Calculated properties

Compound  Case  Functional  Remark  Mean length of the stretching bonds [Å]  Cartesian force constant between the bond's two atoms (along the bond) [eV/Å²]  Share of the named motion in the band [%]
α-cristobalite SiO2(101) surface with 4.9 single silanol groups per nm²  band of the Si-O stretch of OH bonded to Si (mixed with the bend of OH bonded to Si; motion of the slab's own bonds; 6 modes per cell) at the reacting site after the step Hf-O-H* + TiCl4 → Hf-O-TiCl3* + HCl (earlier: HfCl4 binds at O-H and loses Cl as HCl, then H2O replaces the grafted group's Cl with OH, releasing HCl (three times)), cell area 1.6 nm²  r2SCAN+rVV10  the product may have lower forms  1.617  28.4  60